When a surface Hf atom (bonded to 6 O, and to F of the adsorbate; 3.1 Å below the adsorbate-free surface's top heavy atom) beside reacted XeF2 (split into Xe (with no bond to the surface) and 2 × F (on Hf)) on amorphous HfO2 with a surface OH density of 6.7 nm⁻² (θ = 0.84 nm⁻²) is calculated with r2SCAN ΔSCF on r2SCAN+rVV10 geometries (remark: its lab check passed, but had no case like this; one small patch, and a learned potential made the glass; its calibration, in a metal, may not carry over; other products may be lower; less sure for a transition metal in a compound), the core-level Hf 4f7/2 binding energy (from the vacuum level of the adsorbate-free surface, calibrated to one measured line) is 20.71 eV.
When a Hf atom (in Cl2Hf; bonded to 2 Cl, and to 2 O of the surface) of the adsorbed product of the step O-H* + O-HfCl3* → (O)2HfCl2* + HCl (earlier: HfCl4 binds at O-H and loses Cl as HCl) on amorphous InGaZnO4 with a surface OH density of 6.9 nm⁻² (θ = 0.86 nm⁻²) is calculated with r2SCAN ΔSCF on r2SCAN+rVV10 geometries (remark: its lab check passed, but had no case like this; one small patch, and a learned potential made the glass; the surface is metastable, as it has a lower form; its calibration, in a metal, may not carry over; the product may have lower forms; less sure for a transition metal in a compound), the core-level Hf 4f7/2 binding energy (from the vacuum level of the adsorbate-free surface, calibrated to one measured line) is 20.88 eV.
When a Hf atom (bonded to 4 O, and to O of the surface) of intact adsorbed Hf(OMe)4 on dehydrated amorphous SiO2 with strained, exposed Si sites and 1.4 free OH/nm² (θ = 0.69 nm⁻²) is calculated with r2SCAN ΔSCF on r2SCAN+rVV10 geometries (remark: its lab check passed, but had no case like this; one small patch, and a learned potential made the glass; the surface is metastable, as it has a lower form; its calibration, in a metal, may not carry over; at best metastable, as a reacted form is lower; less sure for a transition metal in a compound), the core-level Hf 4f7/2 binding energy (from the vacuum level of the adsorbate-free surface, calibrated to one measured line) is 23.04 eV.
When a Hf atom (bonded to 4 F, and to 2 Cl of the surface) of intact adsorbed HfF4 on Si(100)-(2×1):Cl with Cl–Si–Si–Cl dimers (θ = 0.85 nm⁻²) is calculated with HSE06 ΔSCF on r2SCAN+rVV10 geometries (remark: its lab check passed, but had no case like this; its calibration, in a metal, may not carry over; at best metastable, as a reacted form is lower; less sure, as electrons probably drifted into a level that the hole pulls down; less sure for a transition metal in a compound), the core-level Hf 4f7/2 binding energy (from the vacuum level of the adsorbate-free surface, calibrated to one measured line) is 23.02 eV.
When a Hf atom (in C6H18HfN3; bonded to 3 N, and to 3 N of the surface) of the adsorbed product of the step N-H* + Hf(NMe2)4 → N-Hf(NMe2)3* + HNMe2 on fully NH-covered TiN(111), with NH on the N sites that continue the bulk lattice (θ = 1.08 nm⁻²) is calculated with PBEsol ΔSCF on r2SCAN+rVV10 geometries (remark: its lab check passed, but had no case like this; an idealized termination; its calibration, in a metal, may not carry over; the product may have lower forms; less sure for a transition metal in a compound), the core-level Hf 4f7/2 binding energy (from the Fermi level, calibrated to one measured line) is 15.26 eV.
When a Hf atom (in HfI3; bonded to 3 I, and to 2 O and 2 Ir of the surface) of reacted HfI4 (split into HfI3 (on Ir and O) and I (on Ir)) on 0.25 ML O(fcc)/Ir(111)-(2×2) (θ = 0.98 nm⁻²) is calculated with RPBE ΔSCF on r2SCAN+rVV10 geometries (remark: its lab check passed, but had no case like this; its calibration, in a metal, may not carry over; other products may be lower; less sure for a transition metal in a compound), the core-level Hf 4f7/2 binding energy (from the Fermi level, calibrated to one measured line) is 15.20 eV.
We ran RPBE ΔSCF on r2SCAN+rVV10 geometries on a Hf atom (bonded to 2 Cl and 10 C) of intact adsorbed HfCp2Cl2 on clean Cu(111) surface (θ = 1.14 nm⁻²) (remark: its lab check passed, but had no case like this; its calibration, in a metal, may not carry over; a charge-transfer final state, so the main line may lie higher; less sure for a transition metal in a compound) and found that its core-level Hf 4f7/2 binding energy (from the Fermi level, calibrated to one measured line) is 16.17 eV.
When a Hf atom (in C9H24HfN3; bonded to 3 N, and to 3 O of the surface) of the adsorbed product of the step Hf(NEtMe)4 → Hf(NEtMe)3* + NEtMe* on bare m-ZrO2(-111) surface (θ = 0.75 nm⁻²) is calculated with r2SCAN ΔSCF on r2SCAN+rVV10 geometries (remark: its lab check passed, but had no case like this; its calibration, in a metal, may not carry over; the product may have lower forms; less sure for a transition metal in a compound), the core-level Hf 4f7/2 binding energy (from the vacuum level of the adsorbate-free surface, calibrated to one measured line) is 21.17 eV.
We ran r2SCAN ΔSCF on r2SCAN+rVV10 geometries on a Hf atom (bonded to 4 F, and to N of the surface) of intact adsorbed HfF4 on β-Si3N4 (0001) facet functionalized with NH2 at 6.0/nm² and NH at 6.0/nm² (θ = 0.67 nm⁻²) (remark: its lab check passed, but had no case like this; its calibration, in a metal, may not carry over; less sure, as electrons probably drifted into a level that the hole pulls down; less sure for a transition metal in a compound) and found that its core-level Hf 4f7/2 binding energy (from the vacuum level of the adsorbate-free surface, calibrated to one measured line) is 21.62 eV.
We ran PBEsol ΔSCF on r2SCAN+rVV10 geometries on a Hf atom (in C9H24HfN3; bonded to 3 N, and to 2 N of the surface) of the adsorbed product of the step N-H* + Hf(NEtMe)4 → N-Hf(NEtMe)3* + HNEtMe on AlN(10-10) with one NH2 adsorbed at each top-layer Al site and one H at each top-layer N site (θ = 1.08 nm⁻²) (remark: its lab check passed, but had no case like this; its calibration, in a metal, may not carry over; the product may have lower forms; less sure for a transition metal in a compound) and found that its core-level Hf 4f7/2 binding energy (from the vacuum level of the adsorbate-free surface, calibrated to one measured line) is 18.72 eV.
When a Hf atom (in C9H24HfN3; bonded to 3 N, and to O of the surface) of the adsorbed product of the step O-H* + Hf(NEtMe)4 → O-Hf(NEtMe)3* + HNEtMe on Ge(100)-(2×1), with one OH and one H on each dimer, and every OH on the same side of the row (coverage 0.78 per nm²) is calculated with PBEsol ΔSCF on r2SCAN+rVV10 geometries (remark: its lab check passed, but had no case like this; its calibration, in a metal, may not carry over; the product may have lower forms; less sure for a transition metal in a compound), the core-level Hf 4f7/2 binding energy (from the vacuum level of the adsorbate-free surface, calibrated to one measured line) is 19.66 eV.
When a Hf atom (in C6H18HfN3; bonded to 3 N, and to 2 O of the surface) of the adsorbed product of the step O-H* + Hf(NMe2)4 → O-Hf(NMe2)3* + HNMe2 on hydroxylated bixbyite In2O3(111) surface with 3.4 bridging OH groups per nm² (θ = 0.56 nm⁻²) is calculated with HSE06 ΔSCF on r2SCAN+rVV10 geometries (remark: its lab check passed, but had no case like this; its calibration, in a metal, may not carry over; the product may have lower forms; less sure for a transition metal in a compound), the core-level Hf 4f7/2 binding energy (from the vacuum level of the adsorbate-free surface, calibrated to one measured line) is 19.61 eV.
When a Hf atom (bonded to 4 N, and to Ni of the surface) of intact adsorbed Hf(NMe2)4 on bare (110) face of NiAl (θ = 1.08 nm⁻²) is calculated with RPBE ΔSCF on r2SCAN+rVV10 geometries (remark: its lab check passed, but had no case like this; its calibration, in a metal, may not carry over; less sure for a transition metal in a compound), the core-level Hf 4f7/2 binding energy (from the Fermi level, calibrated to one measured line) is 15.43 eV.
We ran HSE06 ΔSCF on r2SCAN+rVV10 geometries on a Hf atom (in C6H18HfN3; bonded to 3 N, and to Si of the surface) of the adsorbed product of the step Si-H* + Hf(NMe2)4 → Si-Hf(NMe2)3* + HNMe2 on Si0.5Ge0.5(100)-2×1 with 1 ML of H (one on every dimer atom) (θ = 0.82 nm⁻²) (remark: its lab check passed, but had no case like this; one random arrangement of the alloy; its calibration, in a metal, may not carry over; the product may have lower forms; less sure for a transition metal in a compound) and found that its core-level Hf 4f7/2 binding energy (from the vacuum level of the adsorbate-free surface, calibrated to one measured line) is 19.96 eV.